| crystal | space group | case | method | remark | result |
|---|---|---|---|---|---|
| monoclinic Ag2HgSiSeTe3 | Cm | - | HSE | - | energy of formation -0.2 eV/atom |
| PdNiAuIn2 | P3m1 | (11-20) surface, 8.8 Å film | GGA-PBEsol | - | work function 4.5 eV |
| Ba2MgF6 | P-3m1 | - | GGA-PBEsol | - | elastic Debye temperature 359.6 K |
| monoclinic rubidium silver chloride Rb2AgCl7(010) surface | C2/m | thickness t = 6.9 Å | r2SCAN+D3(BJ)-ATM | - | electron affinity 6.1 eV |
| L12 PdCu3 | Pm-3m | - | HSE | - | density of states within about 0.2 eV of the Fermi level 0.269 states/eV per atom; mean Fermi velocity 9.587 10⁵ m/s |
| intermetallic W2Al | - | (11-20) thin film, ~13 Å thick ({110} of the parent cubic lattice), outermost Al replaced by Pt | HSE | - | work function 5.1 eV |
| tetragonal NaLiBeGeSe4 | I-4 | - | MACE-MPA-0+D3(BJ) (machine-learned potential) | doubtful: the cell and its end members may not have kept one structure | energy of mixing from Na2BeGeSe4 and Li2BeGeSe4 in the I-4 structure 11.56 meV/atom |
| tetragonal intermetallic Fe8Ir(110) surface | I4/mmm | thickness t = 12.1 Å | GGA-PBEsol | - | net moment 2.3 μB/atom |